Calculated properties

| Compound | System | Theory | Remark | Result |
|---|---|---|---|---|
| β-Si3N4(0001) termination carrying 6.0 NH2 + 6.0 NH per nm² | O atom (in a molecule with no bond to the surface; bonded to C; accepting an H bond from N) of intact adsorbed tBuCOOH, 0.67 nm⁻² coverage | r2SCAN+rVV10 | - | internuclear distance of the oxygen-carbon bond 1.22 Å; H···acceptor distance of the hydrogen bond accepted from N 2.14 Å; height h above the top non-H atom of the adsorbate-free slab 2.3 Å |
| hydroxylated α-Al2O3(1-102), with 4.1 terminal OH and 4.1 bridging OH per nm² | O atom (bonded to C, and to Al of the surface) of intact adsorbed acetylacetone (enol), coverage 0.82 per nm² | r2SCAN+rVV10 | at best metastable, as a reacted form is lower | internuclear distance of the oxygen-carbon bond 1.26 Å; length of the O-Al bond to the substrate 1.86 Å; height h above the top non-H atom of the adsorbate-free slab 0.1 Å |
| α-cristobalite SiO2(101) with a surface NH2 density of 4.9 nm⁻² | O atom (in CHO; bonded to C, and to Si of the surface) of reacted CO (turned into CH2NO (with NH2 from the slab, on Si)), 0.61 nm⁻² coverage | r2SCAN+rVV10 | one of several forms of this termination; the surface is metastable, as it has a lower form; other products may be lower | internuclear distance of the oxygen-carbon bond 1.34 Å; length of the O-Si bond to the substrate 1.65 Å; height h above the top non-H atom of the adsorbate-free slab -0.1 Å |
| hydroxylated wurtzite ZnO(0001), with 5.6 bridging OH per nm² | O atom (in CHO; bonded to C, and to Zn of the surface) of reacted HCOOH (split into OH (on Zn) and CHO (on O and Zn)), coverage 0.92 per nm² | r2SCAN+rVV10 | the slab has an unscreened polarization field; other products may be lower | internuclear distance of the oxygen-carbon bond 1.24 Å; length of the O-Zn bond to the substrate 2.14 Å; height h above the top non-H atom of the adsorbate-free slab 0.8 Å |
| bare Rh(111) | O atom (in C4CrO4; bonded to C, and to Rh of the surface; one of 2 alike) of reacted Cr(CO)6 (split into C4CrO4 (on Rh) and 2 × CO (on Rh)), coverage 1.01 per nm² | r2SCAN+rVV10 | other products may be lower | internuclear distance of the oxygen-carbon bond 1.21 Å; length of the O-Rh bond to the substrate 2.26 Å; height h above the top non-H atom of the adsorbate-free slab 2.2 Å |